Mo [Im-3m, No. 229], Ru-O pair (Ru on Mo's site and interstitial O), 108-site supercell | PBEsol on rescaled r2SCAN geometries (remark: not checked against measurements; the interaction reaches far, so further shells and periodic images may matter; only an order of magnitude, with no vibrational entropy) | log₁₀ K_eq for the pairing reaction X + Y ⇌ XY at 100 °C (dilute limit, concentrations normalized per host atom): 4.0 | log₁₀ K_eq for the pairing reaction X + Y ⇌ XY at 400 °C (dilute limit, concentrations normalized per host atom): 2.8